Calculated properties

In the lab, undoped TeI (β, C2/m) shows a band gap of 0.78 eV (single crystal, thermal gap from conductivity, electrical conductivity vs temperature). Calculations on Bi_Te (5-fold site) in beta-tellurium monoiodide in C2/m (1 in 12) with HSE06+D3(BJ) yield a calculated widest band gap in the vicinity of the Fermi level of 0.745 eV, a calculated electronic gap between occupied and empty levels of 0.745 eV, a net spin magnetic moment per cell of 1 μ_B and a maximum spin magnetic moment on a single atom of 0.281 μ_B.

Calculations on YLu2Sc3Pd6 in Immm with DFT-r2SCAN yield a density of states N(E) averaged over approximately EF ± 0.4 eV of 0.599 states/eV per atom.

With DFT-r2SCAN, we obtain for Sb substituting for Nb (next to 3 C and 3 N) in Nb2MoCN2 in P3m1 (1 in 8) an energy of substitution of 5.35 eV.

Calculations on Sr6N2OF3 in C2/m with DFT-PBEsol (remark: without LO-TO splitting) yield a highest phonon wavenumber at q = 0 (without LO–TO splitting) of 383 cm⁻¹.

With HSE12s+SOC, we obtain for Bi2AsS in R-3m a calculated bandgap of 0.00 eV.

Calculations on Zr_Sc⁰ in Sc6ZrS8 in Fm-3m (30-atom cell, from the pure elements) with PET-OMat-S (machine-learned potential) yield a formation energy E_f of 0.89 eV.

With DFT-HSE06, we obtain for As_Te (site 2 of 4) in Cd4ZnSTe4 in Cm (1 in 12) an energy of substitution of 1.91 eV.

Calculations on a neutral Se-on-S antisite (site 3 of 7) in TaMo3S7Se in P3m1 (48-atom cell, from the pure elements) with HSE06+D3(BJ) (remark: doubtful: it includes the strain energy of another functional's geometry) yield a formation energy E_f of 0.55 eV.